Computed values

Task: estimate the rVV10 result for YLu$_3$Zn$_2$In$_2$ [#107] (remark: doubtful: it includes the strain energy of another functional's geometry).
Answer: ΔH$_{mix}$ relative to Y$_2$ZnIn (P4/mmm) and Lu$_2$ZnIn (P4/mmm) 1.021 meV atom⁻¹

Q: What does rev-vdW-DF2 give for YLuZnIn [#139] (remark: doubtful: it includes the strain energy of another functional's geometry)?
A: The ΔH$_{mix}$ relative to Y$_2$ZnIn (P4/mmm) and Lu$_2$ZnIn (P4/mmm) is -1.753 meV atom⁻¹.